Computed values

SrScSn (space group P4/nmm), (100) surface, 9.5 Å film by WC -> E_vac − E_F 2.92 eV